{"formula": "C15H13N3O5", "sg": "P-1, #2", "xc": "r²SCAN+rVV10", "ΔEf [eV atom⁻¹]": -0.12}
{"formula": "Pd8Y", "sg": "I4/mmm, #139", "xc": "r2SCAN", "ΔEf [eV atom⁻¹]": -0.40}
{"formula": "Zn4NbTi", "sg": "Pmmm, #47", "xc": "r2SCAN", "ΔEf [eV atom⁻¹]": -0.16}
{"formula": "Hg2CsS2Cl", "sg": "Pmmn, #59", "xc": "r²SCAN+rVV10", "ΔEf [eV atom⁻¹]": -0.83}
{"formula": "HfInCsF6", "sg": "P312, #149", "xc": "r2SCAN", "ΔEf [eV atom⁻¹]": -3.34}
{"formula": "Rh5PtS8", "sg": "F-43m, #216", "xc": "r2SCAN", "ΔEf [eV atom⁻¹]": -0.53}
{"formula": "Sn4Ag3Te8", "sg": "C2/m, #12", "xc": "r²SCAN+rVV10", "ΔEf [eV atom⁻¹]": -0.16}
{"formula": "KCd4SbP2", "sg": "R-3m", "xc": "r²SCAN+rVV10", "ΔEf [eV atom⁻¹]": -0.27}
{"formula": "Ga2Au7CuSb2", "sg": "I4/mmm, #139", "xc": "r2SCAN", "ΔEf [eV atom⁻¹]": -0.03}
{"formula": "Np2ClF6", "sg": "Immm, #71", "xc": "r²SCAN+U", "ΔEf [eV atom⁻¹]": -3.76}
{"formula": "Ca3La2Pt4", "sg": "P21/c", "xc": "r2SCAN", "ΔEf [eV atom⁻¹]": -1.08}
{"formula": "FeSbP4O14", "sg": "Pna21, #33", "xc": "r²SCAN+U", "ΔEf [eV atom⁻¹]": -2.21}
{"formula": "Al9Fe4ErSi6", "sg": "P42/nmc, #137", "xc": "r2SCAN", "ΔEf [eV atom⁻¹]": -0.29}
{"formula": "Pt3Sn2Ge2", "sg": "C2/m", "xc": "r2SCAN", "ΔEf [eV atom⁻¹]": -0.43}
{"formula": "Zn6Co6La", "sg": "Immm, #71", "xc": "r2SCAN", "ΔEf [eV atom⁻¹]": -0.11}
{"formula": "Y2(SO4)3", "sg": "C2/c", "xc": "r2SCAN", "ΔEf [eV atom⁻¹]": -2.32, "experiment": "Y2(SO4)3 (phase not stated): formation enthalpy = -2.409 eV/atom (298 K)"}